First-principles data

r2SCAN+rVV10 predicts that Zr9Co7In14 (space group Fm-3m) has a theoretical density of 8.16 g/cm3, a decomposition energy (negative if stable) of 22 meV/atom, a cohesion energy of 4.55 eV atom⁻¹ and a Fermi-level density of states of 0.26 per eV per atom.

r2SCAN+U predicts that MgFe2O4 (space group Fd-3m) has a theoretical density of 4.38 g/cm3 and a decomposition energy (negative if stable) of 44 meV/atom. In experiments on MgFe2O4 (Fd-3m), the density is 4.52 g/cm³ (cubic).

r2SCAN+rVV10 gives triclinic Cl1 In12 Sc18 Te36 (space group P$\bar{1}$) (spin-paired calculation) a theoretical density of 5.44 g/cm3, a cohesion energy of 4.01 eV atom⁻¹ and a Fermi-level density of states of 0.171 per eV per atom.

r2SCAN+rVV10 gives monoclinic Cu1 In1 S1 Te1 (space group Cc) a theoretical density of 5.61 g/cm3, a decomposition energy (negative if stable) of 23 meV/atom and a cohesion energy of 3.55 eV atom⁻¹.

PBE0 predicts that FeAl8Si7O28 (space group P1) has a theoretical density of 3.22 g/cm3 and a decomposition energy (negative if stable) of 63 meV/atom.

r2SCAN+U predicts that orthorhombic Cr1 O4 Sb1 (space group Cmmm) has a theoretical density of 6.09 g/cm3 and a decomposition energy (negative if stable) of 10 meV/atom.

r2SCAN+rVV10 predicts that tetragonal Mo1 Pb31 Se32 (space group I4/mmm) has a theoretical density of 8.19 g/cm3, a decomposition energy (negative if stable) of 32 meV/atom, a cohesion energy of 3.58 eV atom⁻¹ and a Fermi-level density of states of 0.10 per eV per atom.

rev-vdW-DF2 gives hexagonal Mo1 Te2 (space group P$\bar{6}$m2) a theoretical density of 7.54 g/cm3 and a decomposition energy (negative if stable) of 9 meV/atom. Experimentally, Mo1 Te2 (hexagonal, P63/mmc) has a density of 7.78 g/cm³ (powder, theoretical density from lattice constants).

r2SCAN predicts that ScTi2N2 (space group C2/m) has a theoretical density of 4.62 g/cm3, a decomposition energy (negative if stable) of 70 meV/atom, a cohesion energy of 6.27 eV atom⁻¹ and a Fermi-level density of states of 0.34 per eV per atom.

r2SCAN gives orthorhombic Ge1 Ir1 Nb1 (space group Pnma) a theoretical density of 12.71 g/cm3, a decomposition energy (negative if stable) of 138 meV/atom, a cohesion energy of 6.40 eV atom⁻¹ and a Fermi-level density of states of 0.20 per eV per atom.

r2SCAN+rVV10 gives Heusler YAg$_2$In a theoretical density of 8.43 g/cm3, a decomposition energy (negative if stable) of -28 meV/atom, a cohesion energy of 3.75 eV atom⁻¹ and a Fermi-level density of states of 0.33 per eV per atom.

optB86b-vdW gives trigonal Br3 La4 Sn2 (space group P$\bar{3}$m1) a theoretical density of 5.65 g/cm3, a decomposition energy (negative if stable) of 67 meV/atom and a Fermi-level density of states of 0.29 per eV per atom.

r2SCAN predicts that tetragonal Cu2 O4 Sr1 (space group I4$_1$/a) has a theoretical density of 5.52 g/cm3, a decomposition energy (negative if stable) of -90 meV/atom and a cohesion energy of 4.46 eV atom⁻¹.

r2SCAN predicts that rhombohedral ordered In$_{1.5}$Ga$_{0.5}$O$_3$ (space group R$\bar{3}$) has a theoretical density of 6.94 g/cm3, a decomposition energy (negative if stable) of 20 meV/atom and a cohesion energy of 4.60 eV atom⁻¹.

r2SCAN+U gives orthorhombic Fe1 Ga1 Mn1 O4 (space group Imma) a theoretical density of 5.30 g/cm3 and a decomposition energy (negative if stable) of 8 meV/atom.

r2SCAN+rVV10 predicts that orthorhombic Ba4 In6 O13 (space group Iba2) has a theoretical density of 6.69 g/cm3, a decomposition energy (negative if stable) of 39 meV/atom and a cohesion energy of 4.95 eV atom⁻¹.

r2SCAN predicts that YbRe3O12 (space group P63/m) has a theoretical density of 5.87 g/cm3, a decomposition energy (negative if stable) of -100 meV/atom and a cohesion energy of 5.73 eV atom⁻¹.

r2SCAN+rVV10 predicts that orthorhombic Ca1 S4 Sc2 (space group Pnma) has a theoretical density of 2.98 g/cm3, a decomposition energy (negative if stable) of -12 meV/atom and a cohesion energy of 5.58 eV atom⁻¹.

r2SCAN+rVV10 predicts that K2NiF4-type Sr$_2$ZrO$_4$ has a theoretical density of 5.11 g/cm3, a decomposition energy (negative if stable) of 39 meV/atom and a cohesion energy of 6.48 eV atom⁻¹.

r2SCAN predicts that monoclinic LaTaO4 (space group P21/c) has a theoretical density of 7.78 g/cm3, a decomposition energy (negative if stable) of -54 meV/atom and a cohesion energy of 7.40 eV atom⁻¹.

PBEsol predicts that Co2Te3O8 (space group C2/c) has a theoretical density of 5.78 g/cm3 and a decomposition energy (negative if stable) of 115 meV/atom.

r2SCAN+rVV10 gives ZnIn2S4 (space group P63mc) a theoretical density of 4.42 g/cm3, a decomposition energy (negative if stable) of 79 meV/atom and a cohesion energy of 3.51 eV atom⁻¹. Measurements on ZnIn2S4 (layered hexagonal) find a density of 4.38 g/cm³.

r2SCAN gives rhombohedral Co4 Mn3 Si1 (space group R$\bar{3}$m) a theoretical density of 7.96 g/cm3, a decomposition energy (negative if stable) of 36 meV/atom, a cohesion energy of 4.46 eV atom⁻¹ and a Fermi-level density of states of 0.54 per eV per atom.

r2SCAN+rVV10 gives ZnInON (space group Pca21) a theoretical density of 6.44 g/cm3, a decomposition energy (negative if stable) of 33 meV/atom and a cohesion energy of 3.87 eV atom⁻¹.